{"formula": "amorphous InGaZnO4 with a low mass density of 5.24 g cm⁻³", "case": "Ga atom (bonded to 4 O; 3.06 Å from the defect) at interstitial H (charge -1; as H on metal; nearest metals In at 1.9 Å, In at 2.1 Å, Ga at 3.1 Å, Ga at 3.1 Å and Zn at 3.4 Å)", "xc": "DFT-r2SCAN", "remark": "not checked against measurements; a learned potential made the glass; usually not the lowest form at this charge; without the cell's charged background, about 0.2 eV higher per unit of positive charge; with the core hole its sign may differ", "initial-state Ga 1s core-level shift (CLS) from the mean Ga binding energy in the defect-free film [eV]": 0.08, "defect-induced initial-state shift in the Ga 1s binding energy of the same atom [eV]": 0.04}